{"compound": "Ba₃Al₂Si₂", "space_group": "Immm", "system": "neutral aluminum-on-silicon antisite, cell size N_atoms = 35", "method": "GGA-PBEsol", "mean radial shift ⟨Δr⟩ of the defect's first neighbours (negative if inward) [angstrom]": 0.058, "largest host-atom relaxation distance [angstrom]": 0.073}
{"compound": "CsCdBr3", "space_group": "P63/mmc", "system": "(10-10) surface, 6.8 Å film", "method": "TPSS", "ionization energy [eV]": 5.89}